Computed values

- trigonal zirconium vanadium nitride (ZrVN2) (P-3m1), Ta_Zr, -4.5% biaxial strain in the (0001) plane (indexed on the ordered cell), 1 in 9: DFT (PBEsol) energy of substitution 0.18 eV